Crystal & Space group & Case & Functional & Remark & Substitution energy E_sub [eV] \\
\hline
tantalum niobium nitride TaNb2N3 & P-3m1, no. 164 & carbon replacing nitrogen (site 4 of 4), 1 in 24 & SevenNet-0 (machine-learned potential) & - & 0.14 \\
Hf8C3N2 & C2/m, no. 12 & sulfur replacing carbon (site 2 of 2), 1 in 6 & r2SCAN & - & 0.71 \\
CuAu-ordered InCuS2 & - & titanium replacing indium, 1 in 8 & LDA & doubtful: it includes the strain energy of another functional's geometry & -0.99 \\
MgCa2Si2O7 & P-42_1m, no. 113 & copper replacing magnesium, 1 in 4 & PBEsol & - & 4.98 \\
wolframite-type WMgO4 & P2/c, no. 13 & bromine replacing oxygen (next to 1 W), 1 in 16 & r2SCAN & - & 5.10 \\
SnSiGe2 & P3m1, no. 156 & aluminum replacing tin (site 1 of 4), 1 in 12 & SevenNet-0 (machine-learned potential) & - & -0.40 \\
wolframite-type TaInO4 & - & scandium replacing indium, 1 in 4 & PET-OMat-S (machine-learned potential) & - & -4.96 \\
Bi3InS6 & Cm & I substituting for S (site 3 of 6), 1 in 18 & LDA & doubtful: it includes the strain energy of another functional's geometry & 0.25 \\
inverse Heusler GaCoMn2 & - & zinc replacing manganese (next to 4 Co and 4 Mn), 1 in 16 & PET-OMat-S (machine-learned potential) & - & 0.63 \\
TiSn3S6Te2 & P3m1 & Cl substituting for S (site 3 of 6), 1 in 24 & r2SCAN+D3(BJ) & - & -0.03 \\
rhombohedral Al4C3 & - & vanadium replacing aluminum (4-fold site), 1 in 36 & TM & doubtful: it includes the strain energy of another functional's geometry & 1.49 \\
intermetallic VAl12 & Im-3, no. 204 & mercury replacing aluminum, 1 in 24 & HSE06 & - & 0.73 \\
chalcopyrite AlAgTe2 & - & sodium replacing silver, 1 in 8 & HSE06 & - & -1.08 \\
Sn8GeSi7 & P-4, no. 81 & gallium replacing tin (site 2 of 4), 1 in 16 & HSE06 & doubtful: it includes the strain energy of another functional's geometry & 0.18 \\
TaWSSe3 & Cm & Sb substituting for Se (site 1 of 6), 1 in 12 & r2SCAN+D3(BJ) & - & 2.12 \\
MgBi2O6 & P42/mnm & Zn substituting for Bi, 1 in 8 & r2SCAN-L & doubtful: it includes the strain energy of another functional's geometry & 3.71 \\
hafnium iridium silicide Hf2IrSi2 & C2/m, no. 12 & aluminum replacing silicon, 1 in 12 & MACE-MPA-0 (machine-learned potential) & - & 0.71 \\
scandium copper hafnium selenide ScCuHfSe4 & Imma, no. 74 & cobalt replacing copper, 1 in 4 & SCAN+rVV10 & doubtful: it includes the strain energy of another functional's geometry & 0.38 \\
intermetallic PdAl2 & Fm-3m, no. 225 & indium replacing aluminum, 1 in 32 & SOGGA & - & 0.48 \\
strontium magnesium platinum silicide SrMg2PtSi & I4mm, no. 107 & silver replacing platinum, 1 in 5 & PET-OMat-S (machine-learned potential) & - & 1.57 \\
intermetallic Ba2Mg2Ga & P-1, no. 2 & cadmium replacing gallium, 1 in 6 & PBEsol & - & 0.26 \\
Cs2PoI6 & Fm-3m, no. 225 & bismuth replacing polonium, 1 in 4 & BEEF-vdW & - & 0.05 \\
intermetallic Hf5Ga & Cmmm, no. 65 & lithium replacing gallium, 1 in 6 & r2SCAN+SOC & doubtful: it includes the strain energy of another functional's geometry & 2.07 \\
wurtzite CdS & P6_3mc, no. 186 & rhenium replacing cadmium, 1 in 18 & HSE06 & doubtful: it includes the strain energy of another functional's geometry & 4.60 \\